Computed values

DFT-LDA run on Sr2YScAg4Zn2 (space group No. 21) finished: E_form = -0.19 eV per atom
PET-OMat-S (machine-learned potential) run on calcium tin sulfide Ca3SnS4 (space group No. 123) finished: E_form = -1.71 eV per atom
DFT (PBEsol) run on niobium hafnium boride NbHfB2 (space group No. 38) finished: electron-phonon resistivity at 300 K = 13.2 uOhm cm
DFT-LDA run on CdCuOS (space group No. 129) (remark: doubtful: it includes the strain energy of another functional's geometry) finished: E_form = -0.55 eV per atom